Calculated properties

tetragonal CaGa₂Pt₂ (P4/nmm) by DFT (PBEsol) => density of states within about 0.2 eV of the Fermi level 0.430 states/eV per atom, shear modulus (Hill average) 32.36 GPa, Young's modulus (Hill average) 89.06 GPa, elastic constant C11 135.3 GPa, elastic constant C12 105.5 GPa, elastic constant C13 106.8 GPa
Y2TeS (P63/mmc) by r2SCAN meta-GGA => density of states within about 0.2 eV of the Fermi level 0.268 states/eV per atom
cubic Co₄InO₈(001) surface (F-43m), 8.1 Å thick by DFT (PBEsol) => density of states within about 0.2 eV of the Fermi level 0.591 states/eV per atom, spin polarisation near the Fermi level -71.67 %, largest spin moment on one atom 0.362 μB
Mg2B (P-3m1), (11-20) surface, 7.8 Å film by rVV10 (remark: doubtful) => density of states within about 0.2 eV of the Fermi level 0.364 states/eV per atom
TaPd6Cu5, (010) film, about 12 Å thick ({110} on the underlying tetragonal axes), with Au for the outermost Cu by HSE06 hybrid DFT => density of states within about 0.2 eV of the Fermi level 0.231 states/eV per atom
tetragonal Ba₉Ga₄(101) surface (I4/m), 10.4 Å thick by optB88-vdW => density of states within about 0.2 eV of the Fermi level 1.003 states/eV per atom
tetragonal Ga₄LaTi₂(100) surface (I4/mmm), 13.7 Å thick by r2SCAN+SOC => density of states within about 0.2 eV of the Fermi level 0.937 states/eV per atom
orthorhombic Si₆VW₂(001) surface (C222), 6.4 Å thick by TASK => density of states within about 0.2 eV of the Fermi level 0.398 states/eV per atom
NiAl5 (P-3m1) by DFT-LDA => density of states within about 0.2 eV of the Fermi level 0.405 states/eV per atom
hexagonal CNTa₂ (P-6m2) by OFR2 => density of states within about 0.2 eV of the Fermi level 0.525 states/eV per atom
MgZrNi2 (Amm2), (010) surface, 8.4 Å film by DFT (PBEsol) => density of states within about 0.2 eV of the Fermi level 0.808 states/eV per atom
D8m Si₃V₅(101) surface, 10.4 Å thick by HSEsol => density of states within about 0.2 eV of the Fermi level 0.406 states/eV per atom